First-principles data

compound  space group  case  method  remark  result
Pca2_1 ZrO$_{2}$ (011) slab in vacuum (8 cation layers)  -  polar axis c, with 3 × (O added as a peroxide) on each face per 38 Å² cell  r2SCAN+rVV10  not checked against measurements; includes the effect of the field from its faces' net charge; the bare film is only metastable  E$_{ads}$ per O bound as peroxide (vs. bare film + O$_{2}$, negative if favorable) 0.349 eV
non-crystalline Si$_{2}$N$_{2}$O with 1.7 NH$_{2}$, 3.4 OH and 3.4 NH terminations per nm²  -  O atom (in CO; bonded to C; accepting an H bond from N) of reacted CO (turned into CH2NO (with NH2 from the slab, on Si)), coverage 0.85 per nm²  r2SCAN ΔSCF on r2SCAN+rVV10 geometries  not checked against measurements; one small patch, and a learned potential made the glass; the surface is metastable, as it has a lower form; other products may be lower  E$_{B}$(O 1s) − E$_{B}$(O 1s, O bonded to C in CO gas) -6.45 eV; O 1s BE shift, initial-state part (reference: O bonded to C in gas-phase CO) -3.57 eV; final-state effect on the O 1s core-electron binding energy shift from O bonded to C in gaseous CO -2.88 eV
copper dialuminide (CuAl2)  I4/mcm, #140  Cl randomly substituted for Al, 6.2 per 100 lattice sites, or 9% of the Al sites  r2SCAN on PBEsol geometries  the lattice partly rebuilt itself on relaxing  g(E$_{F}$), electronic density of states per atom at the Fermi level 0.29 states/(eV atom)
a-InGaZnO$_{4}$ (cooling rate 3 K/ps)  -  Zn atom (bonded to 4 O; 2.48 Å from the defect) at an O vacancy holding two H (charge +2; as one H on metal and a hydroxyl; the missing O was bonded to 2 In and 2 Zn; nearest metals In at 2.1 Å, In at 2.1 Å, Zn at 2.2 Å, Zn at 2.5 Å and Ga at 3.4 Å)  LAK on r2SCAN geometries  such values missed their lab check; a learned potential made the glass  ⁶⁷Zn quadrupolar coupling constant C_Q 13.4 MHz
bare monoclinic HfO2(001)  -  N atom (in C10H30N5Ta; bonded to 2 C and Ta; one of 3 alike) of reacted Ta(NMe2)5 (split into C8H24N4Ta (on Hf and O) and C2H6N (on Hf)), coverage 0.95 per nm²  PBEsol ΔSCF on r2SCAN+rVV10 geometries  its lab check passed, but had no case like this; the surface is metastable, as it has a lower form; includes a rearrangement of the slab; other products may be lower  N 1s BE (vs. E$_{vac}$ of the adsorbate-free surface, one-point calibration to experiment) 403.57 eV
α-In$_{2}$Se$_{3}$-type monolayer Al$_{2}$SeTe$_{2}$ (Te-Al-Se-Al-Te, bottom to top)  -  in a form that is polar, but stacked as AbBaC, on the polar form's lattice  r2SCAN+rVV10  not checked against measurements  energy relative to the polar phase 14.90 meV per 5-atom cell
uncovered (110) surface of TiO$_{2}$ with the rutile structure  -  ordered monolayer of the phosphonic acid C11H26NO3P (R-PO(OH)2 → RPO3H* + H*, R = 11-aminoundecyl, H* on a surface anion), 3.49 molecules per nm², 2 per cell  r2SCAN+rVV10 on rev-vdW-DF2 geometries  this kind of calculation missed its lab check; sensitive to the slab's thickness; such changes were mostly too negative; protons moved, so the layer isn't quite the equation's product  ΔΦ (vacuum level shift, no band bending) -2.33 eV
reaction TiCpCl3* → Ti(cyclo[CCHCHCHCH])Cl3* + H* on Si-terminated C49-TiSi2(021) (axes a < c < b)  -  -  optB88-vdW//rev-vdW-DF2  the same calculation in rev-vdW-DF2 missed its lab check; an adsorbed state has a lower form, perhaps behind a barrier; further bonds break past the saddle  forward activation barrier from the adsorbed reactant 0.91 eV